orthorhombic Y2CuGe3 in Pmm2 was studied in r2SCAN, where its real part of the relative permittivity at 633 nm equals -0.32 and its imaginary part of the dielectric constant at a wavelength of 633 nm equals 23. orthorhombic RhAl5 in Pmma was studied in r2SCAN, where its real part of the relative permittivity at 633 nm equals -7.7 and its imaginary part of the dielectric constant at a wavelength of 633 nm equals 37. Within r2SCAN, SrAsP2 in C2/m is found to have a real part of the relative permittivity at 633 nm of 13 and an imaginary part of the dielectric constant at a wavelength of 633 nm of 6.0. Within r2SCAN, tetragonal Nb5GaSi2 in I4/mcm is found to have a real part of the relative permittivity at 633 nm of 3.3 and an imaginary part of the dielectric constant at a wavelength of 633 nm of 21. monoclinic RbCuCoSe3 in P2_1/m was studied in r2SCAN, where its real part of the relative permittivity at 633 nm equals 7.1 and its imaginary part of the dielectric constant at a wavelength of 633 nm equals 11. monoclinic Ba3Pt4Zn7 in C2/m was studied in r2SCAN, where its real part of the relative permittivity at 633 nm equals -3.5 and its imaginary part of the dielectric constant at a wavelength of 633 nm equals 16. MnFeIr2 in P4/mmm was studied in r2SCAN, where its real part of the relative permittivity at 633 nm equals 15 and its imaginary part of the dielectric constant at a wavelength of 633 nm equals 49. Within r2SCAN, rhombohedral Sc2Cd2C in R-3m is found to have a real part of the relative permittivity at 633 nm of -5.7 and an imaginary part of the dielectric constant at a wavelength of 633 nm of 20. CaIrGe2 in Cmcm was studied in r2SCAN, where its real part of the relative permittivity at 633 nm equals 1.7 and its imaginary part of the dielectric constant at a wavelength of 633 nm equals 13. tetragonal Y2Ga8Al in P4/mmm was studied in r2SCAN, where its real part of the relative permittivity at 633 nm equals -20 and its imaginary part of the dielectric constant at a wavelength of 633 nm equals 30. orthorhombic MoNiP2 in Pnma was studied in r2SCAN, where its real part of the relative permittivity at 633 nm equals 11 and its imaginary part of the dielectric constant at a wavelength of 633 nm equals 21. cubic MnCoPtZn in F-43m was studied in r2SCAN, where its real part of the relative permittivity at 633 nm equals 3.3 and its imaginary part of the dielectric constant at a wavelength of 633 nm equals 23. orthorhombic Y3RhPt2Zn2In in Amm2 was studied in r2SCAN, where its real part of the relative permittivity at 633 nm equals -3.7 and its imaginary part of the dielectric constant at a wavelength of 633 nm equals 12. orthorhombic Pt2Cu3Zn3 in Pmmm was studied in r2SCAN, where its real part of the relative permittivity at 633 nm equals -11 and its imaginary part of the dielectric constant at a wavelength of 633 nm equals 12. Within r2SCAN, tetragonal Ca2Pt3InSi4 in P-4m2 is found to have a real part of the relative permittivity at 633 nm of -5.2 and an imaginary part of the dielectric constant at a wavelength of 633 nm of 11. monoclinic Y6BSe3S2 in C2/m was studied in r2SCAN, where its real part of the relative permittivity at 633 nm equals 0.63 and its imaginary part of the dielectric constant at a wavelength of 633 nm equals 6.0.